[r2SCAN+D3(BJ)] sudovikovite (PtSe₂), +1.8% shear deformation between [11̄00] and [112̄0]: mean NN distance = 2.507 Å, minimum distance from Se to its nearest neighbors = 2.507 Å, longest Se–neighbour distance in the first coordination sphere = 2.521 Å
[hybrid DFT (HSE06)] MgAl2O4 [R3m], -3.6% uniaxial strain along [11-20], other dimensions held: mean NN distance = 1.874 Å, minimum distance from Al to its nearest neighbors = 1.781 Å, longest Al–neighbour distance in the first coordination sphere = 2.021 Å
[DFT (r2SCAN)] rhombohedral Y-Zn-In compound Y₄Zn₃In [R3̄m], (112̄0)-plane biaxial strain: +2%, cell clamped out of plane: mean NN distance = 3.094 Å, minimum distance from Zn to its nearest neighbors = 3.071 Å, longest Zn–neighbour distance in the first coordination sphere = 3.711 Å
[r2SCAN+D3(BJ)] rhombohedral Sc₂GeAt₂ [R3̄m], (0001)-plane biaxial strain: -3%, cell clamped out of plane: mean NN distance = 2.835 Å, minimum distance from Ge to its nearest neighbors = 2.696 Å, longest Ge–neighbour distance in the first coordination sphere = 2.696 Å
[r2SCAN+D3(BJ)] monoclinic NbOBrI₂ [C2/m], (010)-plane biaxial strain: +1%, cell clamped out of plane: mean NN distance = 2.377 Å, minimum distance from Nb to its nearest neighbors = 1.929 Å, longest Nb–neighbour distance in the first coordination sphere = 1.929 Å
[DFT (r2SCAN)] monoclinic CuLuSSe [C2/m], keeping the ScCuSSe lattice: mean NN distance = 2.396 Å, average Lu-site bond length (9 nearest neighbors) = 2.847 Å
[r2SCAN+rVV10] trigonal zirconium tungsten selenide ZrW₄Se₁₀ [P3̄m1], keeping the ZrTi₄Se₁₀ lattice: mean NN distance = 2.595 Å, average W-site bond length (6 nearest neighbors) = 2.580 Å
[DFT-PBEsol] monoclinic Fe-Pt-Ni compound FePtNi₄ [C2/m], +5.4% shear deformation between [001] and [010]: mean NN distance = 2.438 Å, minimum distance from Pt to its nearest neighbors = 2.497 Å, longest Pt–neighbour distance in the first coordination sphere = 2.596 Å